Computed values

When the aqueous cleavage of the Al-O bond of Al(OH)F(H2O)-OAl(OH)2(H2O) (a cluster model of Al2O3) by OH⁻ (3 further explicit waters, etchant at 1 mol/L, hydrolysis) is calculated with PBE0-D3(BJ)/SMD//B3LYP-D4 (remark: this method missed its lab check; the change with temperature is unreliable; the metal has fewer neighbors than in many solids, so may react far more easily than its film; the metal may hold too few waters; ωB97M-V's barriers on metals are below measured ones; forms with a further bridge, which can be much lower, were left out), the log10 of the per-bond transition state theory rate in s⁻¹ at 80 °C in 1 M etchant is 7.9.